First-principles data

| crystal | symmetry | case | method | heat of solution of Al [eV] | heat of solution of Al at saturation [eV] | change of volume by one atom of Al [Å³] |
|---|---|---|---|---|---|---|
| hexagonal V₂N | - | dilute Al dopant | r²SCAN | 0.69 | 1.47 | 0.7 |
| ordered TiGe₁.₅Si₀.₅ | C222₁ | dilute Al dopant | r²SCAN | -0.21 | -0.02 | 3.5 |
| Zr₃Ru₄Ga | P4/mmm | dilute Al dopant | r²SCAN | -1.63 | -0.09 | -8.4 |
| B19 MoIr | Pmma | dilute Al dopant | r²SCAN | -0.60 | 0.79 | 0.7 |